First-principles data

According to SevenNet-l3i5 (machine-learned potential), lead zinc rhenium oxide (Pb$_{2}$ZnReO$_{6}$) in I4/m has a highest zone-centre vibration of the computed cell of 744.2 cm⁻¹.

At the DFT-PBEsol level, alpha-LiGaO$_{2}$ in R$\bar{3}$m shows a highest zone-centre vibration of the computed cell of 564.8 cm⁻¹.

According to MACE-MPA-0 (machine-learned potential), BaSrTa$_{2}$N$_{2}$O$_{4}$ in Cm has a highest zone-centre vibration of the computed cell of 913.0 cm⁻¹.

According to DFT-r2SCAN, yttrium aluminum nitride (Y$_{3}$Al$_{2}$N$_{5}$) in Immm has a highest zone-centre vibration of the computed cell of 711.5 cm⁻¹.

At the GFN1-xTB (tight binding) level, Ge in I4/mmm shows a highest zone-centre vibration of the computed cell of 239.4 cm⁻¹.

At the PET-MAD-S 1.6+D3(BJ) (machine-learned potential) level, TeSePtS$_{6}$ in Cm shows a highest zone-centre vibration of the computed cell of 339.5 cm⁻¹.

According to SevenNet-0 (machine-learned potential), V$_{6}$MoMn intermetallic in Cmmm has a highest zone-centre vibration of the computed cell of 231.8 cm⁻¹.

At the MACE-MPA-0 (machine-learned potential) level, Cu$_{2}$MgZnP$_{4}$O$_{14}$ in C2 shows a highest zone-centre vibration of the computed cell of 1096 cm⁻¹ and an energy of mixing from CuZnP2O7 and CuMgP2O7 in the C2/c structure of -0.916 meV/atom.

At the MACE-MPA-0 (machine-learned potential) level, Zn$_{2}$Ag$_{3}$ intermetallic in C2/m shows a highest zone-centre vibration of the computed cell of 151.6 cm⁻¹.

According to SevenNet-l3i5 (machine-learned potential), lead aluminum bismuth oxide (Pb$_{2}$AlBiO$_{6}$) in Fm$\bar{3}$m has a highest zone-centre vibration of the computed cell of 684.6 cm⁻¹.

At the PET-OMat-S (machine-learned potential) level, NbVMo$_{2}$Pt$_{8}$ intermetallic in Fmmm shows a highest zone-centre vibration of the computed cell of 235.3 cm⁻¹ and an energy of mixing from NbMoPt4 and VMoPt4 in the Pmmm structure of 1.097 meV/atom.

According to DFT-PBEsol, Ba$_{3}$SrTaNbO$_{9}$ in P3m1 has a highest zone-centre vibration of the computed cell of 828.1 cm⁻¹.